Calculated properties

Compound  System  Method  Remark  Result
near-interface H_i at the GaAs(001)/pseudomorphic In0.5Ga0.5P interface  d = 0.4 Å from interface 1 into GaAs, 1 P bond(s) for q = +1, 1 Ga bond(s) for q = -1  r2SCAN  one site in one model; a metastable level in HSE06; its depth differs with its charge; the same calculation in HSE06 missed its lab check  E_t − E_v (0/-1), GaAs 0.30 eV
an O vacancy near the interface of HfO2 on Ga-terminated GaAs(001)  0.4 Å into the amorphous HfO2 from interface 2, the lower cation-terminated (001) face of GaAs against HfO2, at a site bonded to 2 Ga + 1 Hf  TASK  one site in one model; one charge is only metastable; the same calculation in HSE06 missed its lab check  E_t − E_v (+1/0), GaAs -0.42 eV; E_t − E_v (0/-1), GaAs 1.84 eV; E_t − E_v (0/-2), GaAs 1.78 eV; E_t − E_v (-1/-2), GaAs 1.73 eV
regular arsenic-arsenic bond near the interface of Al2O3 with the arsenic-terminated (001) face of GaAs  1.5 Å into the GaAs from interface 2, the lower As-terminated (001) face of GaAs against Al2O3, at a site bonded to 1 Al + 1 As + 2 Ga  HSE06  one site in one model; one charge is only metastable; a lower state of another sort isn't counted; a charge may be bound only by the small cell; this method missed its lab check  E_t − E_v (0/-1), GaAs 1.28 eV; distance below the GaAs CBM of the Fermi level at which charge states 0 and -1 have equal formation energy -0.03 eV; (0/-1) charge transition level above the VBM of amorphous Al2O3 4.93 eV; conduction band minimum of amorphous Al2O3 minus the (0/-1) charge transition level 0.51 eV
As vacancy near the pseudomorphic Al0.25Ga0.75As/GaAs(001) interface  3.5 Å inside the GaAs layer from interface no. 1, 4-fold Ga coordination  TASK  one site in one model; one charge is only metastable; the same calculation in HSE06 missed its lab check  E_t − E_v (+3/+2), GaAs -0.06 eV; E_t − E_v (+3/+1), GaAs -0.22 eV; E_t − E_v (+2/+1), GaAs -0.39 eV